PET-MAD-S 1.6 (machine-learned potential) run on Zn6Se5S (P31m) finished: G_VRH = 29.33 GPa, VRH Young's modulus = 76.14 GPa, maximum phonon frequency at Γ (simulation cell) = 290.0 cm⁻¹, enthalpy of mixing ΔH_mix from the P63mc end members ZnS and ZnSe = 3.989 meV per atom, Poisson's ratio (Hill) = 0.298, polycrystalline longitudinal sound velocity = 4.470 km/s